Calculated properties

formula & space group & case & method & result & lab value \\
\hline
C3GeSi2 & P3m1 & - & PBE & G_Hill 169.3 GPa; Young's modulus (Voigt–Reuss–Hill average) 395.8 GPa; c11 454.9 GPa; c12 87.80 GPa; c13 54.56 GPa & - \\
rhombohedral BTO & - & +3% shear deformation between [0001] and [11-20] & PBEsol0 & calculated bandgap energy 4.52 eV & unstrained BaTiO3 (P4mm): band gap = 3.4 eV \\
HfTe6TiZr & P3m1 & (0001) biaxial strain, ε∥ = +1.5%, ε⊥ = 0 & PBE+D3(BJ) & DOS within ~0.2 eV of EF 0.379 states/eV per atom; E_strain 3.464 meV per atom; average in-plane stress (tensile positive) 1.353 GPa & - \\
CoNiO2 & P2/m & +1.6% equibiaxial strain in (100) & PBE & cell parameter a 2.984 Å; lattice constant b 2.942 Å; unit-cell parameter c 4.321 Å; mass density 6.550 g/cc; mean NN distance 2.095 Å; shortest center-to-vertex distance in the Co coordination polyhedron 2.095 Å & - \\